With r2SCAN+rVV10, we obtain for KBr(100) grown on Y2SiO5(10-1) a work of separation of 0.788 J/m2, a minimum atom–atom distance between film and substrate of 2.56 Å and an interface dipole potential of -1.39 eV.

With r2SCAN+rVV10, we obtain for CaO2H2(0001) grown on CdTe(111)B a work of separation of 0.552 J/m2, a minimum atom–atom distance between film and substrate of 2.32 Å and an interface dipole potential of -2.43 eV.

With r2SCAN+rVV10, we obtain for Bi4Si3O12(110) grown on Bi12GeO20(110) a work of separation of 0.825 J/m2, a minimum atom–atom distance between film and substrate of 2.14 Å and an interface dipole potential of 0.401 eV.

Calculations on Ir4Si5(100) grown on cubic ZrO2(111) with r2SCAN+rVV10 (remark: this method failed a lab check: work of separation) yield a work of separation of 1.61 J/m2.

With r2SCAN+rVV10, we obtain for MgWO4(110) grown on tetragonal HfO2(100) a work of separation of 2.44 J/m2, a minimum atom–atom distance between film and substrate of 2.01 Å and an interface dipole potential of 0.620 eV.

Calculations on Fm-3m Pt(110) on Pm-3m YMg(110), fit 4 with r2SCAN+rVV10 yield a work of separation of 5.27 J/m2, a minimum atom–atom distance between film and substrate of 2.60 Å and a contact potential difference Φ(Pt) − Φ(YMg) of 1.80 eV.

With r2SCAN+rVV10, we obtain for Fm-3m LiI(100) on F-43m AlAs(100) a work of separation of 0.397 J/m2, a minimum atom–atom distance between film and substrate of 2.51 Å and an interface dipole potential of -0.560 eV.

With r2SCAN+rVV10, we obtain for MgAl2C2(0001) grown on SnWO4(010) a work of separation of 0.329 J/m2, a minimum atom–atom distance between film and substrate of 2.91 Å and an interface dipole potential of -0.307 eV.

With r2SCAN+rVV10, we obtain for Fm-3m BaS(100) on Pm-3m CsPbF3(100) a work of separation of 0.441 J/m2, a minimum atom–atom distance between film and substrate of 2.68 Å and an interface dipole potential of 1.46 eV.

Calculations on Fm-3m NaBr(110) on F-43m ScNiSb(110), fit 3 with r2SCAN+rVV10 yield a work of separation of 1.11 J/m2, a minimum atom–atom distance between film and substrate of 2.63 Å and an interface dipole potential of -1.60 eV.

Calculations on F-43m AlSb(110) on P21/m Zn3Mo2O9(001) with r2SCAN+rVV10 yield a work of separation of 1.02 J/m2, a minimum atom–atom distance between film and substrate of 1.77 Å and an interface dipole potential of 0.557 eV.

With r2SCAN+rVV10, we obtain for V2AlC(0001) grown on GaF3(0001) (remark: this method failed a lab check: work of separation) a work of separation of 2.98 J/m2.

With r2SCAN+rVV10, we obtain for PtCoO2(0001) grown on Zr5Al3C(0001) a work of separation of 6.59 J/m2, a minimum atom–atom distance between film and substrate of 2.35 Å and a contact potential difference Φ(PtCoO2) − Φ(Zr5Al3C) of 1.24 eV.

With r2SCAN+rVV10, we obtain for bcc W(110) grown on PtSi(011) a work of separation of 3.73 J/m2, a minimum atom–atom distance between film and substrate of 2.41 Å and a contact potential difference Φ(W) − Φ(PtSi) of -0.0485 eV.

Calculations on Fm-3m YB12(100) on Fm-3m SrO(100) with r2SCAN+rVV10 (remark: this method failed a lab check: work of separation) yield a work of separation of 1.84 J/m2.

With r2SCAN+rVV10, we obtain for NaMgF3(010) grown on TiO2(101) [I4_1/amd], lattice match 3 a work of separation of 0.866 J/m2, a minimum atom–atom distance between film and substrate of 2.12 Å and an interface dipole potential of -0.891 eV.

With r2SCAN+rVV10, we obtain for PrB6(111) grown on YOF(0001) (remark: this method failed a lab check: work of separation) a work of separation of 0.520 J/m2.

Calculations on Fm-3m LiBr(100) on I4/mcm AgAuF4(100) with r2SCAN+rVV10 yield a work of separation of 0.514 J/m2, a minimum atom–atom distance between film and substrate of 1.94 Å and an interface dipole potential of 7.71e-05 eV.

With r2SCAN+rVV10, we obtain for the orthorhombic perovskite-type LaScO3(100)/Hf(0001) interface (remark: this method failed a lab check: a work of adhesion's change between two substrates) a work of separation of 2.16 J/m2, a Wad (capped at 2γ_metal) of 2.16 J/m2 and a θc of 90.2 degrees.

Calculations on Rb3AuO(100) grown on SnO(001) with r2SCAN+rVV10 yield a work of separation of 0.587 J/m2, a minimum atom–atom distance between film and substrate of 2.02 Å and an interface dipole potential of -2.74 eV.

With r2SCAN+rVV10, we obtain for La2Hf2O7(110) grown on La2Zr2O7(110) a work of separation of 2.84 J/m2, a minimum atom–atom distance between film and substrate of 2.08 Å and an interface dipole potential of 0.146 eV.

With r2SCAN+rVV10, we obtain for Pt(100) grown on Na(100) a work of separation of 2.33 J/m2, a minimum atom–atom distance between film and substrate of 2.75 Å and a contact potential difference Φ(Pt) − Φ(Na) of 3.17 eV.

Calculations on AlN(11-20) grown on AlInN2(010) [wurtzite (10-10)] with r2SCAN+rVV10 yield a work of separation of 1.86 J/m2, a minimum atom–atom distance between film and substrate of 1.62 Å and an interface dipole potential of -0.158 eV.

With r2SCAN+rVV10, we obtain for WSe2(0001) grown on GeSe(100) a work of separation of 0.383 J/m2, a minimum atom–atom distance between film and substrate of 3.43 Å and an interface dipole potential of -0.0455 eV.